Computed values

crystal, symmetry, case, functional, remark, result
defect chalcopyrite HgGa₂Se₄, I4̄, "[001] axis strained by +1.5%, remaining dimensions unchanged", CHGNet 0.3.0+D3(BJ) (machine-learned potential), -, E_strain 0.941 meV atom⁻¹; applied uniaxial stress (σ > 0 for tension) 0.792 GPa
Fe₁₄CoNi, Cmmm, "(001) biaxial strain, ε = +2%", SevenNet-0 (machine-learned potential), -, E_strain 8.445 meV atom⁻¹; mean biaxial stress (tension positive) 5.646 GPa
LaYAl₂O₆, I4̄2m, "+2.4% equibiaxial strain in (001), other strain components zero", PET-OMat-S (machine-learned potential), -, E_strain 14.71 meV atom⁻¹; mean biaxial stress (tension positive) 8.555 GPa
TaNb, P4/nmm, "(001) biaxial strain, ε = -1%", PET-OMAD-S (machine-learned potential), -, E_strain 1.451 meV atom⁻¹; mean biaxial stress (tension positive) -1.381 GPa
RuO₄, C2/c, +0.8% uniaxial strain parallel to [001], PET-OMAD-S+D3(BJ) (machine-learned potential), -, E_strain 0.096 meV atom⁻¹; applied uniaxial stress (σ > 0 for tension) 0.200 GPa
PbSnO2, -, "sheet, +0.8% biaxial strain in its plane", DFT-PBE, -, E_strain 0.786 meV atom⁻¹; avg. in-plane σ_2D (tension > 0) 0.475 N/m
Mo₃WTe₈, Imm2, "+2% equibiaxial strain in (010), other strain components zero", rev-vdW-DF2, doubtful: two programs disagree under rev-vdW-DF2, E_strain 9.259 meV atom⁻¹
VFeCoGe, F-43m, "-2.25% uniaxial strain along [111], other dimensions held", PET-OMat-S (machine-learned potential), -, E_strain 6.924 meV atom⁻¹; applied uniaxial stress (σ > 0 for tension) -8.560 GPa
TiSiC₂, P6₃mc, +1.5% uniaxial strain parallel to [0001], LAK, -, E_strain 2.717 meV atom⁻¹; applied uniaxial stress (σ > 0 for tension) 5.005 GPa
Bi3SbTe6, -, "sheet, +2% uniaxial strain along a shortest lattice vector, other dimensions held", DFT-PBEsol, -, "E_strain 2.098 meV atom⁻¹; in-plane uniaxial stress (+ tensile, − compressive) 1.107 N/m"
wurtzite GaN, -, "(0001) biaxial strain, ε = +1.5%", DFT (r2SCAN), -, E_strain 7.207 meV atom⁻¹; mean biaxial stress (tension positive) 6.581 GPa
L12 Pt₃Ni, -, "(001) biaxial strain, ε = +1%", MEAM (force field), -, E_strain 2.364 meV atom⁻¹; mean biaxial stress (tension positive) 2.634 GPa
Sr₂ZrTiO₆, P4/mcc, "(001) biaxial strain, ε = +2%", optB88-vdW, -, E_strain 9.157 meV atom⁻¹; mean biaxial stress (tension positive) 5.552 GPa
Ti₄GeSi₇, C2, +1% uniaxial strain parallel to [001], PET-OMat-S (machine-learned potential), -, E_strain 1.200 meV atom⁻¹; applied uniaxial stress (σ > 0 for tension) 2.603 GPa
hexagonal-diamond Ge, P6₃/mmc, "(0001) biaxial strain, ε = -0.75%", DFT-PBEsol, -, E_strain 1.364 meV atom⁻¹; mean biaxial stress (tension positive) -1.314 GPa
anatase-type ZrO₂, -, "(001) biaxial strain, ε = +1.5%", SCAN, -, E_strain 5.167 meV atom⁻¹; mean biaxial stress (tension positive) 4.070 GPa
Ge6Sn2Se7Te, Pm, -1.5% biaxial strain in the (001) plane, MACE-MPA-0 (machine-learned potential), -, E_strain 1.643 meV atom⁻¹; mean biaxial stress (tension positive) -0.670 GPa
In₆Te₃Se₂S, Cm, [010]–[001] shear strain: +3.38%, PBE+D3(BJ), -, E_strain 0.984 meV atom⁻¹; stress in shear 0.293 GPa
zinc-blende GaAs, F4̄3m, "(001) biaxial strain, ε = -3%", bond-order (force field), -, E_strain 16.31 meV atom⁻¹; mean biaxial stress (tension positive) -3.914 GPa
SiO2, P6222, -0.5% uniaxial strain along [0001], non-SCC DFTB (tight binding), -, E_strain 0.098 meV atom⁻¹; applied uniaxial stress (σ > 0 for tension) -0.478 GPa
Cd₅SSe₂Te₂, R3m, -0.5% uniaxial strain parallel to [0001], DFT-PBE, -, E_strain 0.174 meV atom⁻¹; applied uniaxial stress (σ > 0 for tension) -0.266 GPa
Cd4ZnSeS4, Cm, -2.4% uniaxial strain along [010], Stillinger-Weber (force field), -, E_strain 4.491 meV atom⁻¹; applied uniaxial stress (σ > 0 for tension) -2.454 GPa
SiSn, Cm, "(100) biaxial strain, ε = -1%", PET-OMAD-S (machine-learned potential), -, E_strain 1.778 meV atom⁻¹; mean biaxial stress (tension positive) -1.106 GPa
GeSi₂N₄, P2₁/m, -1.6% uniaxial strain parallel to [010], PET-OMat-S+D3(BJ) (machine-learned potential), -, E_strain 4.041 meV atom⁻¹; applied uniaxial stress (σ > 0 for tension) -7.338 GPa
NbVNi₆, C2/m, +1% uniaxial strain parallel to [001], MACE-MPA-0 (machine-learned potential), -, E_strain 0.671 meV atom⁻¹; applied uniaxial stress (σ > 0 for tension) 1.832 GPa
Mg₃SeTe₂, P3m1, "(0001) biaxial strain, ε = +1%", BLYP, -, E_strain 1.304 meV atom⁻¹; mean biaxial stress (tension positive) 0.661 GPa
TiVO₄, I4₁md, "(001) biaxial strain, ε = +1.5%", MACE-MPA-0 (machine-learned potential), -, E_strain 2.450 meV atom⁻¹; mean biaxial stress (tension positive) 2.668 GPa
YSc₂InN₄, Pmmm, "+3% equibiaxial strain in (100), other strain components zero", MACE-MPA-0 (machine-learned potential), -, E_strain 28.39 meV atom⁻¹; mean biaxial stress (tension positive) 11.04 GPa
cubic perovskite BaSnO₃, -, -0.5% uniaxial strain parallel to [111], rigid-ion Morse (force field), -, E_strain 0.266 meV atom⁻¹; applied uniaxial stress (σ > 0 for tension) -1.213 GPa
VRuO4, Cmmm, -1.2% uniaxial strain along [001], DFT (r2SCAN), doubtful: it includes the strain energy of another functional's geometry, E_strain 0.536 meV atom⁻¹
Co4GeSi3, P21, "+1.5% uniaxial strain along [001], other dimensions held", DFT-PBEsol, -, E_strain 2.664 meV atom⁻¹; applied uniaxial stress (σ > 0 for tension) 5.386 GPa
MoPtNi, Imm2, "+2% uniaxial strain along [001], other dimensions held", SevenNet-0 (machine-learned potential), -, E_strain 5.615 meV atom⁻¹; applied uniaxial stress (σ > 0 for tension) 6.337 GPa